Calculated properties

Calculations on an O atom (bonded to 1 In, 1 Ga and 2 Zn; 2.44 Å from the defect) at an O vacancy holding two H (charge 0; as two H on metals; the missing O was bonded to 2 In, 1 Ga and 1 Zn; nearest metals Ga at 1.7 Å, Zn at 2.1 Å, In at 2.5 Å, In at 2.8 Å and Ga at 2.9 Å) in amorphous InGaZnO4 with a low mass density of 5.53 g cm⁻³ with r2SCAN (remark: not checked against measurements; a learned potential made the glass; with the core hole its sign may differ) yield an initial-state O 1s core-level binding energy shift relative to the O average in the defect-free film of 0.31 eV and an O 1s BE shift (initial state only, same atom, defective minus pristine) of 0.24 eV.